Compound, Space group, System, Method, Result
CdSbP, C2, "(100) surface, 8.8 Å film", HISS, electron affinity 4.01 eV
tetragonal Co2HfSi2, No. 139, "Nb-for-Si substitution, 1 in 10", SG4, ΔE_sub 3.97 eV
orthorhombic In3B2PAs4, No. 44, "(100) surface plane, 5.7 Å film", r2SCAN, workfunction 4.76 eV
rhombohedral Au3Sb2, No. 166, "Ga-for-Sb substitution, 1 in 14", r2SCAN, DOS near EF (about ±0.4 eV) 0.421 states/eV per atom
tetragonal Nb6WRh, No. 139, "(100) surface plane, 9.1 Å film", PBEsol, theoretical E_gap 0.00 eV
SnSi7Ge8, P3m1, "Bi substituting for Si (site 1 of 3), 7.14% Bi", mBJ, theoretical gap between the highest occupied and lowest unoccupied levels 0.000 eV
monoclinic Y8C2SeS3, No. 12, -, PBEsol, E_f -1.37 eV/atom
trigonal PdAuSb2, No. 164, "(10-10) surface plane, 3.7 Å film", LDA+SOC, workfunction 5.01 eV
MgTiAu4, P4/mmm, "(101) surface, 12.7 Å film", HSE12, DOS near EF (about ±0.2 eV) 0.400 states/eV per atom
LaRuIn4, -, "(001) film, about 15 Å thick (on the ordered crystal's own axes), with Al for the outermost In", HSE06, workfunction 3.29 eV
orthorhombic Zr5SnGe2, No. 69, "Al-for-Ge substitution, 1 in 8", PBEsol, ΔE_sub 1.25 eV
LaBi2Sb2, Cmcm, "(100) surface, 6.7 Å film", PBEsol, surface energy per unit area 0.57 J m⁻²